Simulation summary

O vacancy plus added SH near the interface between amorphous SiO<sub>2</sub> and the amorphous InGaZnO<sub>4</sub> beneath it, 0.8 Å into the amorphous InGaZnO4 from interface 1 by HSE06 (remark: one site in one model; a metastable level; the glass itself may hold the carrier; the passivant doesn't stay bonded at the defect; includes a wider rearrangement of the stack; an unsure charge correction; this method missed its lab check) => trap energy E<sub>T</sub> − E<sub>V</sub> for the +3/+2 transition, with respect to the a-InGaZnO<sub>4</sub> valence band 2.12 eV
O vacancy with added Se near the amorphous Al<sub>2</sub>O<sub>3</sub>/amorphous InGaZnO<sub>4</sub> interface, 0.2 Å into the amorphous InGaZnO4 from interface 1 by r2SCAN (remark: one site in one model; the glass itself may hold the carrier; its depth differs with its charge; the same calculation in HSE06 missed its lab check) => trap energy E<sub>T</sub> − E<sub>V</sub> for the +2/0 transition, with respect to the a-InGaZnO<sub>4</sub> valence band 1.45 eV
near-interface Ga_Hf in an a-HfO<sub>2</sub>/a-InGaZnO<sub>4</sub> stack, 0.6 Å into the amorphous HfO2 from interface 2, at a site bonded to 8 O by TASK (remark: one site in one model; the glass itself may hold the carrier; involves a charge at which the stack's own anions bond to each other; the same calculation in HSE06 missed its lab check) => trap energy E<sub>T</sub> − E<sub>V</sub> for the +1/-1 transition, with respect to the a-InGaZnO<sub>4</sub> valence band 0.62 eV